With r2SCAN, we obtain for ordered Mg₀.₂₅Cd₀.₇₅B₂ (space group P6/mmm, No. 191) a theoretical energy gap of 0.00 eV.
With r2SCAN+SOC, we obtain for a (110)-oriented LaTa₂Ru₃ surface (space group P4/mmm, No. 123) (4.4 Å thin film) a theoretical energy gap of 0.00 eV.
Calculations on Ta4Se7S (space group Pm) with rev-vdW-DF2 yield a formation enthalpy of -0.85 eV/atom.
Calculations on Nb_Mo in MoInF₆ (space group R-3, No. 148) (1 of 4 replaced) with HSE06 yield a lattice parameter a of 5.527 Å, a unit cell dimension c of 14.41 Å, an average bond length at the dopant site (6 nearest neighbors) of 2.078 Å and a ΔV_atom/V_atom of 0.974 %.